| Formula | Symmetry | Functional | Theoretical bandgap energy [eV] |
|---|---|---|---|
| C8H6F3NO | #2 | evGW@r²SCAN | 6.94 |
| NaBCl4 | #63 | HSE06@PBE | 6.96 |